DFT results

the reaction NbHCp2* → NbCp2* + H* on Si-terminated NbSi2(10-12) was studied in rev-vdW-DF2 (remark: the surface itself rearranges; the barrier may be far too high, as the path may not begin at the reactant's lowest pose), where its breaking Nb-H bond distance at the TS equals 2.29 Å, its magnitude of the imaginary frequency at the transition state in the rigid-slab approximation equals 596 1/cm, its transition-state net Bader charge of the adsorbate equals -0.21 e and its ΔZPE‡ (forward) equals -0.08 eV.